r²SCAN gives Ca₂MgPAs (Cmc2₁) a unit-cell parameter a of 4.219 angstrom, a unit-cell parameter b of 15.94 angstrom, a lattice constant c of 7.286 angstrom, a volumetric mass density of 2.851 g/cm^3 and a mean nearest-neighbour (NN) spacing of 2.708 angstrom.

r2SCAN+rVV10 gives barium strontium platinum oxide (BaSrPtO₃) (C2/m) a conduction-band effective mass of 0.42 m_0.

r²SCAN gives Ba2Sb (I4/mmm) a mean atomic volume of 43.5 Å3/atom.

HSE06 gives cadmium vanadium oxide (Cd₂VO₄) (C2/m) an enthalpy of formation of -1.62 eV per atom.

r²SCAN gives YLu₃Sb₂Te₂ (Cm) a volumetric mass density of 8.173 g/cm^3, a mean nearest-neighbour (NN) spacing of 3.009 angstrom, a unit-cell parameter a of 14.30 angstrom, a unit-cell parameter b of 4.307 angstrom, a lattice constant c of 7.453 angstrom and a β angle of the conventional unit cell of 99.97 °.

r²SCAN gives MgSc3N (Pm-3m) a unit-cell parameter a of 4.512 angstrom, a volumetric mass density of 3.130 g/cm^3 and a mean nearest-neighbour (NN) spacing of 2.443 angstrom.

LDA predicts that niobium tantalum carbide (NbTa₂C₂) (R3̄m) (in the NbV₂C₂ lattice) has a density of electronic states g(E) within roughly 0.2 eV on either side of the Fermi level of 0.305 states/eV per atom.

r2SCAN+D3(BJ)-ATM gives KScS2 (R-3m) a calculated minimum vertical band gap of 2.853 eV.